First-principles data

crystal & space group & system & method & remark & result & expt. \\
\hline
ordered Sn$_{0.25}$Ge$_{0.5}$Si$_{0.25}$C & I-4 & - & PBEsol & - & ΔE$_f$ 0.34 eV per atom & - \\
Ba$_2$Fe$_3$O$_9$Sr & P-3m1 & - & PBEsol & - & density of states N(E) averaged over approximately E$_F$ ± 0.4 eV 0.245 states/eV per atom; spin polarisation near the Fermi level -28.11 %; maximum phonon frequency at Γ (simulation cell) 473.3 cm-1; maximum local spin moment 2.763 μ_B; BaFeO$_3$–SrFeO$_3$ mixing energy (Pm-3m endmembers as reference) 4.996 meV atom⁻¹ & - \\
NiP$_2$Zr$_2$ & P6$_3$/mmc & (10-10) surface, slab thickness = 6.5 Å & LDA & - & computed bandgap energy 0.00 eV & - \\
AgCuGa$_2$V$_4$ & Pm & - & HSE12s & - & density of states N(E) averaged over approximately E$_F$ ± 0.4 eV 0.390 states/eV per atom & - \\
Cs$_2$F$_5$MoO & I4mm & - & PBEsol & - & ΔE$_f$ -2.70 eV per atom & - \\
Ba$_4$H$_3$N$_3$Sr$_2$ & C2/m & - & PBEsol & - & harmonic average of the effective mass of holes over crystal directions 1.033 m_0; VRH shear modulus G 22.04 GPa; aggregate Young's modulus Y (VRH) 55.06 GPa; maximum phonon frequency at Γ (simulation cell) 743.0 cm-1; Ba$_2$NH–Sr$_2$NH mixing energy (P-3m1 endmembers as reference) 3.153 meV atom⁻¹; polycrystalline Poisson's ratio ν (Hill average) 0.249 & - \\
CsZn₄As₃ & P4/mmm & neutral As monovacancy (V_As) (8-fold site), cell size N_atoms = 32 & r2SCAN & - & mean outward relaxation of the nearest neighbours around the defect -0.255 Å; largest displacement magnitude among host-lattice atoms 0.277 Å & - \\
PdHg & P213 & (001) surface, 7.8 Å film & r2SCAN & - & E$_{vac}$ − E$_F$ 4.53 eV & - \\
Ir3Co2 & R-3m & (10-11) surface, 6.9 Å film & PBEsol & - & surface energy 3.07 J/m^2 & - \\
BeHgZnTe₃ & Imm2 & (010)-oriented surface, film 6.4 angstroms in thickness & LDA & - & electron affinity 3.93 eV & - \\
rubidium calcium trichloride & P4/mbm & (100) surface, slab thickness = 11.1 Å & HSE06 & - & computed bandgap energy 6.10 eV & - \\
Cd$_6$SSe$_2$Te$_3$ & Pmm2 & As dopant on a Se site, 1 out of 4 & r2SCAN+rVV10 & doubtful: it includes the strain energy of another functional's geometry & energy of substitution 1.99 eV & - \\
chalcopyrite zinc tin diphosphide & - & N dopant on a P site, 1 out of 16 & r2SCAN & - & computed widest gap in the density of states around E$_F$ 0.686 eV; computed gap between the highest occupied and lowest unoccupied levels 0.686 eV & undoped ZnSnP2 (I-42d): band gap = 1.66 eV \\
cubic BiRb$_3$ & Fm-3m & - & r2SCAN & - & atomic volume 45.6 A^3/atom & - \\
GaPd$_2$Sr$_2$ & C2/c & (010) surface, slab thickness = 11.9 Å & WC & - & E$_{vac}$ − E$_F$ 2.10 eV & - \\
AgGa$_4$Ir$_3$La$_2$ & P-4m2 & neutral Ir vacancy defect (5-fold site), supercell size: 30 atoms & PBEsol & - & density of states N(E) averaged over approximately E$_F$ ± 0.4 eV 0.667 states/eV per atom & - \\